Computed values

We ran RPBE//r2SCAN+rVV10 on the reaction 1/2 F2(g) → F(surface) on initially clean Au(111) after adsorption of 3.4 F atoms per nm² (0.87 nm² cell) (remark: r2SCAN+rVV10 missed its lab check) and found that its avg. reaction energy, zero to current coverage is -1.31 eV and its average ΔE of reaction over the coverage range from 1.1 per nm² to the present coverage is -1.28 eV.
When the reaction Cl(g) → Cl(surface) on Cl/In0.5Ga0.5As(110) with 2.7 Cl atoms nm⁻² adsorbed on the originally clean surface (1.46 nm² cell) is calculated with rev-vdW-DF2//r2SCAN+rVV10 (remark: r2SCAN+rVV10 missed its lab check on metals; a rebuilt layer, which a real surface needn't reach; the alloy is an ordered stand-in), the avg. reaction energy, zero to current coverage is -3.24 eV.
When the reaction Cl(g) → Cl(surface) on initially clean Pd(111) after adsorption of 15.3 Cl atoms per nm² (0.79 nm² cell) is calculated with rev-vdW-DF2//r2SCAN+rVV10 (remark: r2SCAN+rVV10 missed its lab check; a rebuilt layer, which a real surface needn't reach; its electronic state is in doubt; r2SCAN+rVV10's magnetism here may be an artefact), the avg. reaction energy, zero to current coverage is -2.50 eV.
When the reaction H2S(g) → S(surface) + H2(g) on clean p(2×2)-reconstructed Si(100) surface with asymmetric (buckled) dimers after uptake of 1.7 S atoms/nm² (1.18 nm² cell) is calculated with HSE06//r2SCAN+rVV10 (remark: r2SCAN+rVV10 missed its lab check on metals), the avg. reaction energy, zero to current coverage is -1.50 eV.
When the reaction O(g) → O(surface) on initially bare 4H-SiC(11-20), after adsorbing 7.5 O per nm² (1.07 nm² cell) is calculated with RPBE//r2SCAN+rVV10 (remark: r2SCAN+rVV10 missed its lab check on metals; a rebuilt layer, which a real surface needn't reach), the avg. reaction energy, zero to current coverage is -6.75 eV.
When the reaction H2O(g) → O(surface) + H2(g) on O/GaAs(110) with 26.6 O atoms nm⁻² adsorbed on the originally clean surface (1.35 nm² cell) is calculated with RPBE//r2SCAN+rVV10 (remark: r2SCAN+rVV10 missed its lab check on metals; a rebuilt layer, which a real surface needn't reach), the avg. reaction energy, zero to current coverage is 0.40 eV.
We ran RPA@PBEsol//r2SCAN+rVV10 on the reaction HF(g) → HF(surface, split or whole) on α-quartz SiO2(10-10) with 7.6 vicinal silanols per nm², after adsorbing 0.8 HF per nm² (1.31 nm² cell) (remark: not checked against measurements) and found that its avg. reaction energy, zero to current coverage is -0.71 eV.
When the reaction OH(surface) + 1/2 Br2(g) → Br(surface) + 1/2 O2(g) + 1/2 H2(g) on (110) face of hydroxylated rutile SnO2 (terminal OH: 4.7 nm⁻², bridging OH: 4.7 nm⁻²) with 9.3 OH nm⁻² replaced by Br (1.29 nm² cell) is calculated with r2SCAN+rVV10 (remark: not checked against measurements; sensitive to the slab's thickness), the avg. reaction energy, zero to current coverage is 2.10 eV.
We ran HSE06//r2SCAN+rVV10 on the reaction O(surface) + 1/2 S2(g) → S(surface) + 1/2 O2(g) on initially bare rutile TiO2(110), after replacing 2.6 O per nm² by S (1.15 nm² cell) (remark: not checked against measurements; sensitive to the slab's thickness) and found that its avg. reaction energy, zero to current coverage is 2.35 eV.
When the reaction Cl(g) → Cl(surface) on (110) face of W carrying half a monolayer of O adatoms in threefold hollows with 2×1 periodicity, following adsorptive uptake of 3.5 Cl per nm² (1.13 nm² cell) is calculated with r2SCAN+rVV10 (remark: this method missed its lab check), the avg. reaction energy, zero to current coverage is -3.96 eV.
We ran r2SCAN+rVV10 on the reaction HI(g) → I(surface) + 1/2 H2(g) on initially bare InP(110), after adsorbing 5.4 I per nm² (1.47 nm² cell) (remark: this method missed its lab check on metals; a rebuilt layer, which a real surface needn't reach) and found that its avg. reaction energy, zero to current coverage is -1.35 eV.
We ran HSE06//r2SCAN+rVV10 on the reaction O(surface) + Br2(g) → 2 Br(surface) + 1/2 O2(g) on initially bare C-type (bixbyite) Y2O3(111) after 2-for-1 substitution of Br for O at 1.5 O sites per square nanometer (1.94 nm² cell) (remark: not checked against measurements) and found that its avg. reaction energy, zero to current coverage is -2.00 eV.
We ran HSE06//r2SCAN+rVV10 on the reaction O(surface) + 2 HF(g) → 2 F(surface) + H2O(g) on rearranged configuration of clean monoclinic ZrO2(001) after F-for-O substitution (2.8 O nm⁻², 2 F per O) (1.07 nm² cell) (remark: not checked against measurements) and found that its avg. reaction energy, zero to current coverage is -2.50 eV and its average ΔE of reaction over the coverage range from 0.9 per nm² to the present coverage is -2.40 eV.
When the reaction 1/2 H2(g) → H(surface) on Si0.5Ge0.5(100)-p(2×2) buckled dimers + 8.2 H/nm² (adsorbed on the bare surface) (1.23 nm² cell) is calculated with RPBE//r2SCAN+rVV10 (remark: r2SCAN+rVV10 missed its lab check on metals; a rebuilt layer, which a real surface needn't reach; one random arrangement of the alloy), the avg. reaction energy, zero to current coverage is -0.46 eV and the average ΔE of reaction over the coverage range from 6.5 per nm² to the present coverage is 0.08 eV.
We ran (RPA+rSE)@PBEsol//r2SCAN+rVV10 on the reaction H2O(g) → O(surface) + H2(g) on diamond(111), with one H on each top C atom, after adsorbing 18.3 O per nm² (0.88 nm² cell) (remark: r2SCAN+rVV10 missed its lab check on metals) and found that its avg. reaction energy, zero to current coverage is 0.88 eV.
When the reaction HCl(g) → HCl(surface, split or whole) on AlN(0001) after 2.0 HCl per nm² adsorb on a surface having three Al–NH2 and one Al–NH3 per four top-layer Al atoms (1.00 nm² cell) is calculated with r2SCAN+rVV10 (remark: not checked against measurements; a rebuilt layer, which a real surface needn't reach; the polar slab has an unscreened field), the avg. reaction energy, zero to current coverage is -1.57 eV and the average ΔE of reaction over the coverage range from 1.0 per nm² to the present coverage is -1.68 eV.